DFT results

Within rev-vdW-DF2//r²SCAN+rVV10, the etch step *IrF4 + *F → IrF5(g) (the Ir is an adatom, and takes F from the terrace) on Ir(111) with 1.0×10¹⁴ cm⁻² F adsorbed on the terrace (1.02 nm² cell) (remark: not checked against measurements) is found to have a reaction energy to the adsorbed product in its lowest form found of 0.16 eV.
Within RPBE//r²SCAN+rVV10, the reaction C4H10O3P* → C4H10O2P* + O* at a full inhibitor layer of butylphosphonic acid (bound by BuPO3H2 → PC4H10O3* + ½ H2; 5.4 per nm²) on bare (111) face of copper (1.48 nm² cell) (remark: r2SCAN+rVV10 missed its lab check on layers' densities and losses; other bonds change too; the products may lie far above their lowest places) is found to have a ΔE$_{r}$ (products adsorbed on the surface) of 2.50 eV.
Within rev-vdW-DF2, the reaction Zr(N(CH3)2)2* + H* → Zr(N(CH3)2)* + HN(CH3)2* on Si-terminated ZrSi2(021) (axes c < a < b) (remark: this method puts whole depositions too far uphill) is found to have a reaction energy for separately adsorbed reactants and products of 0.49 eV.
Within RPBE//rev-vdW-DF2, the reaction Ru(cyclo[CH2CHCHCHCHCH])(C6H6)* → Ru(C6H6)* + cyclo[CH2CHCHCHCHCH]* on Ru(10-15) (remark: this method puts whole depositions too far uphill) is found to have a reaction energy for separately adsorbed reactants and products of -0.80 eV.
Within RPBE//rev-vdW-DF2, the reaction AlH(N(CH3)2)2* → Al(N(CH3)2)2* + H* on Al-terminated γ-TiAl(110) (remark: this method puts whole depositions too far uphill) is found to have a reaction energy for separately adsorbed reactants and products of -0.31 eV.
The reaction aniline → NHPh* + H* (by N-H scission, opening one of the surface's Si-O bonds) on a-SiO$_{2}$ with a surface OH coverage of 4.1 per nm² (1.45 nm² cell) was studied in ωB97M-V//r²SCAN+rVV10 (remark: not checked against measurements; one patch of a glass that a learned potential made; the slab has a lower form), where its final-state energy with products adsorbed, relative to reactants at infinite separation equals -0.51 eV.
the dissociation of adsorbed CH$_{2}$C(C)C(CH$_{2}$)CH$_{2}$ into adsorbed CH$_{2}$CCH$_{2}$ and CH$_{2}$CC on the Al-terminated RuAl(100) surface was studied in rev-vdW-DF2 (remark: not checked against measurements), where its reaction energy for separately adsorbed reactants and products equals 0.44 eV.
The reaction Cl* + H* → HCl(g) (recombinative desorption) at neighbouring atoms of two dimers in one row (Si-Cl and Si-H) on otherwise H-covered Si(001)-2×1, strained by −3.0% in its plane (2.22 nm² cell) was studied in HSE06-D3(BJ)//r²SCAN+rVV10 with a CCSD(T) cluster correction (remark: not checked against measurements; a state with two lone dangling bonds may have a lower, spin-polarized form), where its E$_{rxn}$, adsorbed final state, no desorption equals 3.13 eV.
the surface reaction Al(N(CH$_{3}$)$_{2}$)2Br(ads) → Al(N(CH$_{3}$)$_{2}$)Br(ads) + N(CH$_{3}$)$_{2}$(ads) on Al$_{3}$Ta(110) with Al termination was studied in r²SCAN+rVV10//rev-vdW-DF2 (remark: this method puts whole depositions too far uphill), where its reaction energy for separately adsorbed reactants and products equals 0.43 eV.
splitting of chemisorbed COH into adsorbed OH and adsorbed C on C54-TiSi$_{2}$(111) terminated by Si was studied in r²SCAN+rVV10//rev-vdW-DF2 (remark: not checked against measurements; the surface itself rearranges), where its reaction energy for separately adsorbed reactants and products equals -1.68 eV.
Within optB88-vdW//rev-vdW-DF2, the elementary step Al(CH$_{3}$)$_{3}$Cl* + CoCl* → Al(CH$_{3}$)$_{2}$Cl* + Co(CH$_{3}$)Cl* on Al/Co-terminated CoAl(110) (remark: this method puts whole depositions too far uphill; the program warned about an electronic state) is found to have a reaction energy for separately adsorbed reactants and products of -0.44 eV.
The reaction aniline → NHPh* + H* (by N-H scission) on a-InGaZnO$_{4}$ with a surface OH coverage of 6.9 per nm² (1.16 nm² cell) was studied in HSE06-D3(BJ)//r²SCAN+rVV10 (remark: not checked against measurements; one patch of a glass that a learned potential made; the slab has a lower form), where its final-state energy with products adsorbed, relative to reactants at infinite separation equals -1.27 eV.
The reaction Mg(C5H5)2(g) + H* → MgC5H5* + C5H6(g) (exchange with a surface group; the molecule's C atom bonds to the surface group's H atom, and the rest of the molecule stays on the surface) at a surface N adatom on H-terminated AlN(0001)-(2×2) with N adatoms (1.00 nm² cell) was studied in r²SCAN+rVV10 (remark: not checked against measurements), where its ΔE$_{rxn}$ from the separated reactants to the separated products equals 0.62 eV, its product-complex energy relative to the separated reactants (products adsorbed, not yet desorbed) equals -0.05 eV and its E$_{des}$ (product) equals 0.67 eV.
Within rev-vdW-DF2, the dissociation of adsorbed CHC into adsorbed C2 and H on the N/Ti-terminated TiN(100) surface (remark: not checked against measurements) is found to have a reaction energy for separately adsorbed reactants and products of 1.57 eV.
Within rev-vdW-DF2, bond cleavage in Ta(NH)Br$_{4}$* yielding Ta(NH)Br$_{3}$* + Br* on ε-TaN(10$\bar{1}$1) terminated by N atoms (remark: this method puts whole depositions too far uphill) is found to have a reaction energy for separately adsorbed reactants and products of -1.14 eV.
The reaction P=O + NH3 → P(NH2)-OH of one molecule with one P=O bond in phosphosilicate glass (P/Si molar ratio 0.125, simulated as Si$_{32}$P$_{4}$O$_{74}$) (mean over 3 typical bonds) was studied in r²SCAN on r²SCAN+rVV10 geometries (remark: the same calculation in r2SCAN+rVV10 missed its lab check on reaction energies; the glass is a bond-switching model), where its ΔE$_{rxn}$ (vs. free molecule + empty glass, negative = favourable) equals 0.85 eV.
CH$_{2}$C(CH$_{2}$)C(CH$_{2}$)CH$_{2}$(a) → CH$_{2}$C(CH)C(CH$_{2}$)CH$_{2}$(a) + H(a) on the (110) face of CsCl-prototype RuSi terminated by both Ru and Si was studied in optB88-vdW//rev-vdW-DF2 (remark: not checked against measurements), where its reaction energy for separately adsorbed reactants and products equals 0.64 eV.
Within RPBE//rev-vdW-DF2, AlH$_{3}$Cl* → AlH$_{3}$* + Cl* on W(110) (remark: this method puts whole depositions too far uphill) is found to have a reaction energy for separately adsorbed reactants and products of 0.26 eV.
CHOH* → HCO* + H* on the Si-terminated NbSi$_{2}$(10$\bar{1}$2) surface was studied in rev-vdW-DF2 (remark: not checked against measurements; the surface itself rearranges), where its reaction energy for separately adsorbed reactants and products equals -0.73 eV.
the reaction MoO((CH3)3CN)* → MoO* + (CH3)3CN* on Mo(321) was studied in optB88-vdW//rev-vdW-DF2 (remark: this method puts whole depositions too far uphill), where its reaction energy for separately adsorbed reactants and products equals 0.00 eV.
Within rev-vdW-DF2, the reaction Zn(hfac)* → Zn* + hfac* on Rh(111) (hfac: hexafluoroacetylacetonate) (remark: this method puts whole depositions too far uphill) is found to have a reaction energy for separately adsorbed reactants and products of 0.06 eV.
Within optB88-vdW//rev-vdW-DF2, the elementary step HfCl$_{3}$* → HfCl$_{2}$* + Cl* on the Si-terminated (210) surface of HfSi (cell with b < c < a) (remark: this method puts whole depositions too far uphill) is found to have a reaction energy for separately adsorbed reactants and products of 0.57 eV.
The reaction 2 As (top layer) → As2(g) + a dimer vacancy (desorption of a group V dimer) at the two atoms of one dimer (bare As and bare As) on clean GaAs(001)-c(4×4)β, strained by −3.0% in its plane (the dimer is the middle one of its block, 1.20 nm² cell) was studied in rev-vdW-DF2//r²SCAN+rVV10 (remark: not checked against measurements; for the first to leave a perfect terrace), where its overall reaction energy, products separated equals 4.45 eV.
CH$_{2}$CH* -> CH$_{2}$C* + H* on PtSi(011) with Si termination, in the b < a < c setting was studied in rev-vdW-DF2 (remark: not checked against measurements; the surface itself rearranges), where its reaction energy for separately adsorbed reactants and products equals 0.80 eV.
Within RPBE//rev-vdW-DF2, the reaction Co(iPr-amd)2* → Co(CH3CH(CH3)NC(CH3)NC(CH3)CH3)(iPr-amd)* + H* on Co/Si-terminated CoSi(100) (iPr-amd: N,N'-diisopropylacetamidinate) (remark: this method puts whole depositions too far uphill; close to its periodic image, so may depend on the cell's size; may be bound too weakly, as this method favours another spin) is found to have a reaction energy for separately adsorbed reactants and products of 0.74 eV.
The reaction Ru(tmm)(CO)3 → Ru(tmm)(CO)2* + CO (Ru(tmm)(CO)3 = tricarbonyl(trimethylenemethane)ruthenium) at a full inhibitor layer of butanal (bound by butanal → C4H8O*; 0.9 per nm²) on amorphous Si$_{3}$N$_{4}$ with 4.3 NH$_{2}$ and 4.3 NH per 100 Å² of surface (1.16 nm² cell) was studied in r²SCAN+rVV10 (remark: not checked against measurements; its edge-sharing tetrahedra may be unusually reactive; one patch of a glass that a learned potential made; the slab has a lower form), where its final-state energy with products adsorbed, relative to reactants at infinite separation equals 0.01 eV and its ΔE$_{rxn}$ (separated reactants → separated products) equals 0.38 eV.
The reaction [C2H3O2]* + Ru(tmm)(CO)3 → [C2H3O2]Ru(tmm)(CO)2* + CO (Ru(tmm)(CO)3 = tricarbonyl(trimethylenemethane)ruthenium) at a full inhibitor layer of acetic acid (bound by AcOH + OH* → C2H3O2* + H2O; 4.5 per nm²), less one molecule per cell, on monoclinic ZrO$_{2}$($\bar{1}$11), hydroxylated (4.5 bridging OH per nm²) (1.33 nm² cell) was studied in rev-vdW-DF2//r²SCAN+rVV10 (remark: not checked against measurements), where its final-state energy with products adsorbed, relative to reactants at infinite separation equals 0.55 eV and its ΔE$_{rxn}$ (separated reactants → separated products) equals 1.10 eV.
The reaction O-H* + SiHCl3 → O-SiHCl2* + HCl on a-Al$_{2}$O$_{3}$ with a surface OH coverage of 7.2 per nm² (1.11 nm² cell) was studied in ωB97M-V//r²SCAN+rVV10 (remark: not checked against measurements; one patch of a glass that a learned potential made; other bonds change too; the slab has a lower form), where its final-state energy with products adsorbed, relative to reactants at infinite separation equals -1.51 eV, its ΔE$_{rxn}$ (separated reactants → separated products) equals -1.07 eV and its byproduct desorption energy, E$_{des}$ equals 0.44 eV.
Within r²SCAN+rVV10//rev-vdW-DF2, the reaction Mo(N(CH3)2)2* + H* → Mo(N(CH3)2)* + HN(CH3)2* on Si-terminated Mo5Si3(110) (remark: this method puts whole depositions too far uphill) is found to have a reaction energy for separately adsorbed reactants and products of 0.32 eV.
CH$_{2}$CCC* → CH$_{2}$C* + C2* on Ni/Si-terminated NiSi(111) was studied in r²SCAN+rVV10//rev-vdW-DF2 (remark: not checked against measurements), where its reaction energy for separately adsorbed reactants and products equals 0.47 eV.
The reaction Hf-O + CH3OH → Hf-OCH3 + H-O of one molecule with one Hf-O bond in amorphous HfO2 (at one 2.17 Å bond picked as typical, with the attacked Hf bonded to 7 O, and the leaving O to 4 Hf at angles of 101°, 106° and 130° to the bond) was studied in PBE0-D3(BJ) on r²SCAN+rVV10 geometries (remark: the same calculation in r2SCAN+rVV10 missed its lab check on reaction energies; a learned potential made the glass; other bonds change too; the search is unsure in glasses with a metal; the attacked bond doesn't fully break), where its ΔE$_{rxn}$ (vs. free molecule + empty glass, negative = favourable) equals 2.78 eV.
Within rev-vdW-DF2//r²SCAN+rVV10, the reaction Ru(chd)(CO)3 → Ru(chd)(CO)2* + CO* (Ru(chd)(CO)3 = tricarbonyl(1,3-cyclohexadiene)ruthenium) on bare (111) face of platinum (1.07 nm² cell) (remark: not checked against measurements; its electronic state is in doubt) is found to have a reaction energy with the products still adsorbed and the surface annealed, referenced to the separated reactants of -3.60 eV.